SiH2(NEt2)2 adsorbed on α-cristobalite SiO2(101) with 4.9 F per nm², molecularly adsorbed at 0.61 per nm² by r2SCAN+rVV10 -> deformation energy of the surface 0.01 eV, deformation energy of the adsorbate 0.02 eV, interaction energy of the deformed adsorbate and surface -0.64 eV, nonlocal dispersion term of the adsorption energy -0.44 eV
CO2 adsorption complex on clean Ti(0001), molecularly adsorbed at 0.84 per nm² by r2SCAN+rVV10 (remark: the slab's magnetism is unchecked; the slab's magnetism is probably much exaggerated) -> deformation energy of the surface 0.35 eV, deformation energy of the adsorbate 5.44 eV, interaction energy of the deformed adsorbate and surface -9.51 eV, nonlocal dispersion term of the adsorption energy -0.26 eV, zero-point energy change on adsorption -0.04 eV, highest harmonic wavenumber of the adsorbate 1000 cm-1
SiH2I2 on freestanding 1L-WS2, molecularly adsorbed at 0.72 per nm² by r2SCAN+rVV10 -> deformation energy of the surface 0.00 eV, deformation energy of the adsorbate 0.00 eV, interaction energy of the deformed adsorbate and surface -0.42 eV, nonlocal dispersion term of the adsorption energy -0.33 eV, zero-point energy change on adsorption 0.01 eV, highest harmonic wavenumber of the adsorbate 2256 cm-1
ZrCl4 adsorbed on β-Si3N4(10-10) with 4.5 NH2 and 4.5 NH per nm², coverage 0.76 per nm², intact by r2SCAN+rVV10 -> deformation energy of the surface 1.21 eV, deformation energy of the adsorbate 1.61 eV, interaction energy of the deformed adsorbate and surface -4.90 eV, nonlocal dispersion term of the adsorption energy -0.47 eV, zero-point energy change on adsorption 0.02 eV, highest harmonic wavenumber of the adsorbate 374 cm-1
O2 on unpassivated TiC(100), molecularly adsorbed at 0.82 per nm² by r2SCAN+rVV10 (remark: at best metastable, as a reacted form is lower in r2SCAN+rVV10) -> deformation energy of the surface 1.11 eV, deformation energy of the adsorbate 0.83 eV, interaction energy of the deformed adsorbate and surface -2.64 eV, nonlocal dispersion term of the adsorption energy -0.15 eV, zero-point energy change on adsorption 0.05 eV, highest harmonic wavenumber of the adsorbate 919 cm-1
Pt(MeCp)Me3 adsorbed on bare rutile TiO2(110), molecularly adsorbed at 0.87 per nm² by r2SCAN+rVV10 -> deformation energy of the surface 0.13 eV, deformation energy of the adsorbate 0.08 eV, interaction energy of the deformed adsorbate and surface -1.38 eV, nonlocal dispersion term of the adsorption energy -0.62 eV
Co2(CO)6(HC≡CtBu) adsorbed on the clean Cu(111) surface, molecularly adsorbed at 0.67 per nm² by r2SCAN+rVV10 (remark: partly dissociated, with a bond stretched by over 18%) -> deformation energy of the surface 0.23 eV
SiMe3Cl adsorbed on fluorinated rutile GeO2(110), with 5.6 terminal F and 5.6 bridging F per nm², molecularly adsorbed at 0.93 per nm² by r2SCAN+rVV10 -> deformation energy of the surface 0.01 eV, deformation energy of the adsorbate 0.01 eV, interaction energy of the deformed adsorbate and surface -0.45 eV, nonlocal dispersion term of the adsorption energy -0.30 eV
acetic acid on the clean IrO2(110) surface, molecularly adsorbed at 0.83 per nm² by r2SCAN+rVV10 (remark: the thin slab distorts; at best metastable, as a reacted form is lower in r2SCAN+rVV10) -> deformation energy of the surface 0.11 eV, deformation energy of the adsorbate 0.16 eV, interaction energy of the deformed adsorbate and surface -2.38 eV, nonlocal dispersion term of the adsorption energy -0.33 eV
C2H2/monoclinic HfO2(-111) adsorption system, bare surface, molecularly adsorbed at 0.76 per nm² by r2SCAN+rVV10 -> deformation energy of the surface 1.64 eV, deformation energy of the adsorbate 2.76 eV, interaction energy of the deformed adsorbate and surface -5.62 eV, nonlocal dispersion term of the adsorption energy -0.23 eV, zero-point energy change on adsorption 0.14 eV, highest harmonic wavenumber of the adsorbate 3094 cm-1
dicobalt hexacarbonyl tert-butylacetylene adsorbed on bare Si0.5Ge0.5(100), with buckled dimers (p(2×2)), coverage 0.41 per nm², intact by r2SCAN+rVV10 (remark: partly dissociated, with a bond stretched by over 18%; one random arrangement of the alloy) -> deformation energy of the surface 1.16 eV, deformation energy of the adsorbate 4.77 eV, interaction energy of the deformed adsorbate and surface -8.73 eV, nonlocal dispersion term of the adsorption energy -0.90 eV
CO on clean amorphous Al2O3, molecularly adsorbed at 0.90 per nm² by r2SCAN+rVV10 (remark: one small patch, and a learned potential made the glass) -> deformation energy of the surface 0.12 eV, deformation energy of the adsorbate 0.00 eV, interaction energy of the deformed adsorbate and surface -0.78 eV, nonlocal dispersion term of the adsorption energy -0.08 eV, zero-point energy change on adsorption 0.06 eV, highest harmonic wavenumber of the adsorbate 2227 cm-1
SiMe3(NMe2) adsorbed on graphite(0001), molecularly adsorbed at 0.77 per nm² by r2SCAN+rVV10 -> deformation energy of the surface 0.00 eV, deformation energy of the adsorbate 0.01 eV, interaction energy of the deformed adsorbate and surface -0.61 eV, nonlocal dispersion term of the adsorption energy -0.44 eV
CoCp(CO)2 adsorbed on 4H-SiC(0001), with one H on each top Si atom, coverage 1.02 per nm², intact by r2SCAN+rVV10 -> deformation energy of the surface 0.00 eV, deformation energy of the adsorbate 0.00 eV, interaction energy of the deformed adsorbate and surface -0.39 eV, nonlocal dispersion term of the adsorption energy -0.32 eV
HCOOH on a single free h-BN sheet, molecularly adsorbed at 0.74 per nm² by r2SCAN+rVV10 -> deformation energy of the surface 0.02 eV, deformation energy of the adsorbate 0.01 eV, interaction energy of the deformed adsorbate and surface -0.31 eV, nonlocal dispersion term of the adsorption energy -0.12 eV, zero-point energy change on adsorption 0.02 eV, highest harmonic wavenumber of the adsorbate 3479 cm-1
CHF3 on hydroxylated bixbyite In2O3(111) with 3.4 bridging OH per nm², molecularly adsorbed at 0.56 per nm² by r2SCAN+rVV10 -> deformation energy of the surface 0.02 eV, deformation energy of the adsorbate 0.01 eV, interaction energy of the deformed adsorbate and surface -0.54 eV, nonlocal dispersion term of the adsorption energy -0.16 eV, zero-point energy change on adsorption 0.01 eV, highest harmonic wavenumber of the adsorbate 3148 cm-1
dicobalt hexacarbonyl tert-butylacetylene adsorbed on Ge(100)-(2×1), with one OH and one H on each dimer, and every OH on the same side of the row, molecularly adsorbed at 0.78 per nm² by r2SCAN+rVV10 -> deformation energy of the surface 0.05 eV, deformation energy of the adsorbate 0.02 eV, interaction energy of the deformed adsorbate and surface -0.88 eV, nonlocal dispersion term of the adsorption energy -0.58 eV
methanol/Ni(100) adsorption system with a clean substrate surface, molecularly adsorbed at 1.04 per nm² by r2SCAN+rVV10 -> deformation energy of the surface 0.09 eV, deformation energy of the adsorbate 0.05 eV, interaction energy of the deformed adsorbate and surface -1.17 eV, nonlocal dispersion term of the adsorption energy -0.24 eV, zero-point energy change on adsorption 0.05 eV, highest harmonic wavenumber of the adsorbate 3584 cm-1
RuO4 adsorbed on θ-TaN(0001), with a full layer of NH in the places of the next N, coverage 1.12 per nm², intact by r2SCAN+rVV10 (remark: an idealized termination; a bond of the surface opens) -> deformation energy of the surface 4.14 eV, deformation energy of the adsorbate 4.06 eV, interaction energy of the deformed adsorbate and surface -11.45 eV, nonlocal dispersion term of the adsorption energy -0.10 eV, zero-point energy change on adsorption -0.01 eV, highest harmonic wavenumber of the adsorbate 959 cm-1
EtOH adsorbed on GaN(10-10), with one NH2 on each top Ga and one H on each top N, molecularly adsorbed at 1.01 per nm² by r2SCAN+rVV10 -> deformation energy of the surface 0.20 eV, deformation energy of the adsorbate 0.08 eV, interaction energy of the deformed adsorbate and surface -1.00 eV, nonlocal dispersion term of the adsorption energy -0.22 eV
CoCp2 adsorbed on bare Mo(110), molecularly adsorbed at 0.89 per nm² by r2SCAN+rVV10 (remark: partly dissociated, with a bond stretched by over 18%) -> deformation energy of the surface 0.59 eV, deformation energy of the adsorbate 7.06 eV, interaction energy of the deformed adsorbate and surface -12.05 eV
EtSH adsorbed on hydroxylated tetragonal SrTiO3(001), SrO-ended, with 3.3 OH that bridge two Sr and 3.3 lattice OH per nm², molecularly adsorbed at 0.83 per nm² by r2SCAN+rVV10 (remark: the real surface's reconstruction is left out; the surface is metastable, as it has a lower form; at best metastable, as a reacted form is lower in r2SCAN+rVV10) -> deformation energy of the surface 0.11 eV, deformation energy of the adsorbate 0.04 eV, interaction energy of the deformed adsorbate and surface -0.97 eV, nonlocal dispersion term of the adsorption energy -0.28 eV
N2H4 adsorbed on a freestanding MoS2 monolayer with one S vacancy per 16 top-layer S sites, molecularly adsorbed at 0.72 per nm² by r2SCAN+rVV10 -> deformation energy of the surface 0.34 eV, deformation energy of the adsorbate 0.15 eV, interaction energy of the deformed adsorbate and surface -0.93 eV, nonlocal dispersion term of the adsorption energy -0.27 eV, zero-point energy change on adsorption 0.07 eV, highest harmonic wavenumber of the adsorbate 3509 cm-1
aniline adsorbed on fluorinated hexagonal La2O3(0001), with 15.0 F per nm², coverage 0.83 per nm², intact by r2SCAN+rVV10 (remark: one of several forms of this termination; the surface is metastable, as it has a lower form) -> deformation energy of the surface 0.16 eV, deformation energy of the adsorbate 0.02 eV, interaction energy of the deformed adsorbate and surface -1.39 eV, nonlocal dispersion term of the adsorption energy -0.45 eV